Relaxed structures from a DFT study of B on Al's site next to O on N's site in AlN (P63mc)

They can include metastable forms, forms that only their symmetry keeps from distorting, and reference structures, such as a clean host or a free molecule. Many lattices were held, and may come from another functional. Learned potentials proposed many of the starting structures, and made any amorphous part.

A supercell with the defect (35 Al, 1 B, 35 N and 1 O atoms, net moment 1 μB), relaxed in r2SCAN:
72
Lattice="-7.7678 -2.6908 -4.9789 7.7678 2.6908 -4.9789 4.6607 -8.0725 4.9789" pbc="T T T"
N 1.568 -0.887 -8.072
N -1.53 -0.856 -8.048
Al 0.019 -1.777 -7.468
N -1.579 -4.487 -5.612
N 1.568 -4.463 -5.557
N 4.645 -4.474 -5.553
N -3.102 -1.812 -5.596
N 0.029 -1.789 -5.564
N 3.142 -1.773 -5.569
N 4.662 0.903 -5.58
Al -3.158 -3.62 -5.063
Al 1.561 -6.257 -4.966
Al 4.662 -6.269 -4.97
Al -0.015 -3.59 -4.995
Al -1.533 -0.913 -4.972
Al 4.684 -0.879 -4.996
Al 6.21 1.809 -4.972
Al 3.109 -3.537 -4.933
Al 1.599 -0.92 -4.934
O 4.915 -0.744 -3.184
N -4.647 -6.277 -3.091
N -1.557 -6.297 -3.082
N 7.777 -6.272 -3.08
N 1.561 -6.234 -3.065
N 4.66 -6.225 -3.066
N -3.137 -3.603 -3.14
N -0.058 -3.622 -3.116
N 6.216 -3.561 -3.088
N -1.517 -0.924 -3.072
N 7.798 -0.888 -3.067
N 3.081 -3.425 -3.015
N 1.68 -1.003 -3.016
Al -3.104 -7.197 -2.485
Al 0.014 -7.167 -2.492
Al 6.214 -7.163 -2.485
Al 3.111 -7.136 -2.476
Al -4.66 -4.485 -2.487
Al -1.584 -4.5 -2.513
Al 7.773 -4.478 -2.486
Al 1.523 -4.404 -2.454
Al 4.638 -4.41 -2.476
Al 0.055 -1.862 -2.455
Al -3.094 -1.806 -2.51
Al 6.252 -1.782 -2.511
Al 9.345 -1.795 -2.482
Al 4.699 0.934 -2.501
B 2.495 -2.148 -2.242
N 3.032 -1.839 -0.762
N -1.551 -9.873 -0.58
N -0.001 -7.186 -0.59
N 3.111 -7.184 -0.575
N 6.22 -7.192 -0.573
N -1.555 -4.485 -0.6
N 1.538 -4.515 -0.558
N 4.655 -4.487 -0.582
N 7.769 -4.475 -0.584
N 10.877 -4.475 -0.581
N -0.03 -1.796 -0.558
Al 0.004 -8.978 -0.003
Al -1.554 -6.28 -0.01
Al 1.555 -6.296 0.014
Al 4.668 -6.289 0.01
Al 7.771 -6.276 -0.006
Al 0.003 -3.589 0.012
Al 3.088 -3.603 -0.014
Al 6.207 -3.589 -0.003
Al 1.535 -0.908 -0.015
N 1.57 -6.287 1.916
N 4.698 -6.318 1.913
N 7.797 -6.291 1.896
Al 3.126 -7.2 2.498
Al 6.268 -7.233 2.503

A supercell with the defect (35 Al, 1 B, 35 N and 1 O atoms, net moment 1 μB), relaxed in HSE06:
72
Lattice="-7.7678 -2.6908 -4.9789 7.7678 2.6908 -4.9789 4.6607 -8.0725 4.9789" pbc="T T T"
N 1.569 -0.887 -8.073
N -1.529 -0.855 -8.048
Al 0.02 -1.776 -7.468
N -1.579 -4.487 -5.613
N 1.568 -4.462 -5.556
N 4.644 -4.473 -5.551
N -3.102 -1.813 -5.596
N 0.029 -1.789 -5.563
N 3.143 -1.773 -5.569
N 4.662 0.903 -5.58
Al -3.16 -3.621 -5.065
Al 1.56 -6.256 -4.966
Al 4.662 -6.269 -4.97
Al -0.016 -3.59 -4.995
Al -1.533 -0.913 -4.973
Al 4.685 -0.878 -4.997
Al 6.209 1.81 -4.972
Al 3.107 -3.536 -4.931
Al 1.599 -0.921 -4.932
O 4.919 -0.741 -3.186
N -4.646 -6.276 -3.091
N -1.557 -6.298 -3.081
N 7.777 -6.272 -3.079
N 1.561 -6.234 -3.065
N 4.66 -6.223 -3.065
N -3.137 -3.604 -3.142
N -0.059 -3.622 -3.117
N 6.215 -3.56 -3.087
N -1.517 -0.924 -3.072
N 7.8 -0.888 -3.067
N 3.078 -3.417 -3.011
N 1.685 -1.009 -3.011
Al -3.104 -7.198 -2.484
Al 0.014 -7.167 -2.493
Al 6.214 -7.163 -2.485
Al 3.112 -7.135 -2.476
Al -4.66 -4.486 -2.486
Al -1.584 -4.5 -2.514
Al 7.772 -4.478 -2.486
Al 1.522 -4.404 -2.453
Al 4.637 -4.408 -2.475
Al 0.055 -1.863 -2.454
Al -3.094 -1.806 -2.512
Al 6.254 -1.781 -2.512
Al 9.346 -1.794 -2.482
Al 4.7 0.935 -2.501
B 2.497 -2.147 -2.242
N 3.029 -1.841 -0.77
N -1.552 -9.873 -0.58
N -0.001 -7.187 -0.589
N 3.111 -7.185 -0.575
N 6.22 -7.193 -0.572
N -1.555 -4.485 -0.601
N 1.537 -4.516 -0.557
N 4.654 -4.487 -0.581
N 7.769 -4.475 -0.583
N 10.876 -4.475 -0.58
N -0.031 -1.796 -0.558
Al 0.004 -8.978 -0.003
Al -1.554 -6.28 -0.01
Al 1.554 -6.297 0.014
Al 4.668 -6.289 0.01
Al 7.771 -6.276 -0.007
Al 0.004 -3.589 0.011
Al 3.086 -3.603 -0.016
Al 6.207 -3.588 -0.003
Al 1.535 -0.91 -0.017
N 1.57 -6.287 1.917
N 4.699 -6.32 1.914
N 7.797 -6.292 1.896
Al 3.127 -7.201 2.498
Al 6.269 -7.236 2.504

A supercell with the defect (35 Al, 1 B, 35 N and 1 O atoms, net moment 1 μB), relaxed in PBEsol:
72
Lattice="-7.7678 -2.6908 -4.9789 7.7678 2.6908 -4.9789 4.6607 -8.0725 4.9789" pbc="T T T"
N 1.569 -0.886 -8.073
N -1.531 -0.857 -8.047
Al 0.02 -1.776 -7.468
N -1.58 -4.487 -5.612
N 1.569 -4.462 -5.555
N 4.642 -4.475 -5.552
N -3.102 -1.813 -5.594
N 0.03 -1.788 -5.563
N 3.141 -1.774 -5.569
N 4.662 0.902 -5.579
Al -3.161 -3.623 -5.065
Al 1.56 -6.257 -4.968
Al 4.662 -6.27 -4.971
Al -0.016 -3.59 -4.997
Al -1.534 -0.913 -4.974
Al 4.681 -0.881 -4.995
Al 6.209 1.809 -4.972
Al 3.109 -3.537 -4.929
Al 1.599 -0.919 -4.93
O 4.901 -0.751 -3.178
N -4.646 -6.276 -3.092
N -1.557 -6.298 -3.08
N 7.777 -6.272 -3.079
N 1.561 -6.232 -3.065
N 4.658 -6.222 -3.065
N -3.138 -3.605 -3.142
N -0.057 -3.621 -3.116
N 6.216 -3.563 -3.087
N -1.516 -0.925 -3.072
N 7.798 -0.888 -3.066
N 3.079 -3.405 -3.007
N 1.695 -1.015 -3.008
Al -3.104 -7.2 -2.485
Al 0.015 -7.167 -2.493
Al 6.213 -7.162 -2.486
Al 3.111 -7.136 -2.476
Al -4.661 -4.486 -2.485
Al -1.585 -4.5 -2.514
Al 7.772 -4.478 -2.486
Al 1.524 -4.405 -2.455
Al 4.635 -4.407 -2.478
Al 0.054 -1.861 -2.456
Al -3.095 -1.807 -2.512
Al 6.251 -1.784 -2.512
Al 9.346 -1.794 -2.482
Al 4.697 0.933 -2.5
B 2.518 -2.134 -2.248
N 3.031 -1.84 -0.78
N -1.551 -9.873 -0.58
N -0.001 -7.186 -0.589
N 3.11 -7.185 -0.575
N 6.218 -7.194 -0.573
N -1.555 -4.485 -0.6
N 1.538 -4.514 -0.559
N 4.654 -4.487 -0.581
N 7.769 -4.475 -0.582
N 10.876 -4.476 -0.58
N -0.029 -1.795 -0.559
Al 0.004 -8.978 -0.003
Al -1.555 -6.28 -0.011
Al 1.554 -6.296 0.015
Al 4.667 -6.289 0.009
Al 7.77 -6.277 -0.007
Al 0.004 -3.588 0.011
Al 3.087 -3.6 -0.016
Al 6.207 -3.588 -0.003
Al 1.537 -0.91 -0.017
N 1.571 -6.287 1.918
N 4.7 -6.323 1.913
N 7.797 -6.29 1.898
Al 3.127 -7.201 2.498
Al 6.269 -7.238 2.501

A supercell with the defect (35 Al, 1 B, 35 N and 1 O atoms, net moment 1 μB), relaxed in RPBE:
72
Lattice="-7.7678 -2.6908 -4.9789 7.7678 2.6908 -4.9789 4.6607 -8.0725 4.9789" pbc="T T T"
N 1.569 -0.886 -8.073
N -1.531 -0.857 -8.047
Al 0.019 -1.776 -7.469
N -1.579 -4.488 -5.611
N 1.569 -4.462 -5.556
N 4.643 -4.475 -5.552
N -3.101 -1.813 -5.593
N 0.03 -1.788 -5.563
N 3.141 -1.774 -5.571
N 4.661 0.902 -5.579
Al -3.16 -3.622 -5.064
Al 1.561 -6.256 -4.967
Al 4.662 -6.27 -4.971
Al -0.016 -3.59 -4.998
Al -1.533 -0.914 -4.973
Al 4.68 -0.881 -4.995
Al 6.208 1.809 -4.972
Al 3.109 -3.537 -4.932
Al 1.599 -0.919 -4.932
O 4.89 -0.757 -3.173
N -4.646 -6.276 -3.092
N -1.557 -6.298 -3.08
N 7.778 -6.273 -3.078
N 1.562 -6.23 -3.064
N 4.659 -6.223 -3.065
N -3.138 -3.604 -3.142
N -0.059 -3.622 -3.118
N 6.216 -3.563 -3.087
N -1.514 -0.925 -3.071
N 7.797 -0.888 -3.067
N 3.085 -3.408 -3.012
N 1.696 -1.007 -3.013
Al -3.105 -7.2 -2.485
Al 0.015 -7.166 -2.493
Al 6.213 -7.162 -2.486
Al 3.111 -7.135 -2.476
Al -4.661 -4.486 -2.486
Al -1.586 -4.5 -2.514
Al 7.773 -4.478 -2.486
Al 1.526 -4.401 -2.455
Al 4.636 -4.408 -2.478
Al 0.059 -1.862 -2.456
Al -3.093 -1.807 -2.512
Al 6.25 -1.785 -2.511
Al 9.345 -1.795 -2.483
Al 4.696 0.934 -2.499
B 2.508 -2.14 -2.245
N 3.036 -1.837 -0.775
N -1.551 -9.873 -0.58
N -0.001 -7.186 -0.589
N 3.11 -7.186 -0.574
N 6.219 -7.193 -0.573
N -1.555 -4.485 -0.6
N 1.538 -4.515 -0.557
N 4.654 -4.487 -0.581
N 7.77 -4.475 -0.582
N 10.876 -4.475 -0.58
N -0.03 -1.794 -0.558
Al 0.004 -8.978 -0.003
Al -1.555 -6.281 -0.011
Al 1.555 -6.297 0.015
Al 4.667 -6.289 0.009
Al 7.77 -6.277 -0.007
Al 0.003 -3.589 0.01
Al 3.087 -3.599 -0.017
Al 6.207 -3.588 -0.003
Al 1.538 -0.91 -0.018
N 1.571 -6.288 1.918
N 4.7 -6.321 1.914
N 7.796 -6.289 1.898
Al 3.127 -7.202 2.498
Al 6.269 -7.235 2.501
